Within r2SCAN+U, PbCo(SO4)2 in C2/m is found to have an energy offset ΔE to the next same-spin valence band of 0.36 eV.

Within r2SCAN meta-GGA, rhombohedral Ba2Cu2Zn15 in R-3m is found to have a plasma frequency of 4.11 eV, a root-mean-square Fermi velocity of 5.27 ×10⁵ m/s, an electrical resistivity times electron MFP of 17.0 ×10⁻¹⁶ Ω m², an ωp,min of 3.74 eV, a maximum plasma energy ħω_p of 4.76 eV and a figure of merit ρλ along the optimal transport axis of 13.1 ×10⁻¹⁶ Ω m².